Simulation summary

At the r²SCAN level, Mg<sub>2</sub>BeBN<sub>3</sub> [P6<sub>3</sub>/mmc, No. 194] shows a calculated energy band gap of 3.54 eV.
At the MACE-MPA-0 (machine-learned potential) level, Ba3OS2 [P-3m1] (+2.4% uniaxial strain along [1-100], other dimensions held) shows a strain energy per atom of 3.137 meV atom⁻¹ and a uniaxial stress (tension positive) of 1.370 GPa.
According to PET-OMat-S (machine-learned potential), Mn<sub>3</sub>Co<sub>4</sub>Ge<sub>2</sub> [P-3m1, No. 164] (remark: without LO-TO splitting) has a top zone-centre optical mode of 272 cm^-1.
According to GGA-PBEsol, FePb [Cmmm, No. 65] has a density of states N(E) averaged over approximately E<sub>F</sub> ± 0.4 eV of 0.818 states/eV per atom, a spin polarization near the Fermi level of -27.20 %, a Γ-point frequency of the computational cell's topmost phonon branch of 233.5 cm^-1 and a maximum site-projected spin moment of 2.314 Bohr magnetons.
At the BEEF-vdW level, Sc4TiVNi6 [C2/m] (at 15 GPa) shows a volume of 13.6 Å^3/atom.
At the TM level, Hf<sub>2</sub>ZrVN<sub>4</sub> [P-6m2, No. 187] (fixed Hf<sub>2</sub>ZrTiN<sub>4</sub> cell) shows a calculated energy band gap of 0.00 eV.
At the r²SCAN level, Ga<sub>2</sub>AlInAs<sub>3</sub>Sb [Cm, No. 8] (ε<sub>biax</sub> = +1% in the (100) plane) shows a strain energy per atom of 2.267 meV atom⁻¹ and an average in-plane stress (σ<sub>xx</sub> + σ<sub>yy</sub>)/2 (tensile > 0) of 1.395 GPa.
According to r²SCAN, Ge<sub>3</sub>Se<sub>2</sub>Te [P2<sub>1</sub>/m, No. 11] has a volume of 25.2 Å^3/atom.
According to GGA-PBEsol, LaAl<sub>2</sub>C<sub>2</sub> [P-3m1, No. 164] has a density of states N(E) averaged over approximately E<sub>F</sub> ± 0.2 eV of 0.248 states/eV per atom, a Voigt–Reuss–Hill shear modulus of 115.5 GPa, a VRH-averaged elastic modulus E of 273.2 GPa, a C11 of 276.8 GPa, a C12 of 62.23 GPa and a C13 of 82.79 GPa.
At the r2SCAN+D3(BJ) level, Hf2ZrTiS4Se4 [P1] shows a density ρ of 5.642 g cm⁻³, an average nearest-neighbor distance of 2.529 Å, a lattice parameter along the a axis of 7.018 Å, a b of 7.020 Å, a unit-cell parameter c of 7.300 Å and an avg. distance from Zr to its 6 NNs of 2.615 Å.
At the GGA-PBEsol level, InAl<sub>3</sub>PAs<sub>3</sub> [Pmm2, No. 25] ([010] axis strained uniaxially by -3%) shows a strain energy per atom of 6.912 meV atom⁻¹ and a uniaxial stress (tension positive) of -3.189 GPa.
At the TASK level, Ca<sub>2</sub>C<sub>3</sub> [Pnnm, No. 58] shows a hole effective mass m<sub>h</sub>* harmonically averaged over directions of 1.403 m_e.
At the HSEsol+SOC level, LuRu [Pm-3m, No. 221] shows a calculated energy band gap of 0.00 eV.
At the r²SCAN level, ZrVSn [P4/nmm, No. 129] shows a volume of 19.5 Å^3/atom.
According to r²SCAN, SrMgZn<sub>2</sub>Ge<sub>2</sub> [P-3m1, No. 164] (ε<sub>biax</sub> = -2.4% in the (0001) plane) has a lattice parameter along the a axis of 4.168 Å, a unit-cell parameter c of 8.050 Å, a density ρ of 5.318 g cm⁻³, an average nearest-neighbor distance of 2.634 Å, a shortest Zn–neighbor distance in the first coordination shell of 2.427 Å and a distance from zinc to the furthest atom in its first coordination sphere of 2.427 Å.
At the MACE-MPA-0 (machine-learned potential) level, FeSi-type PdAl shows a min. optical phonon freq. at Γ (imag. as negative) of 103.9 cm^-1.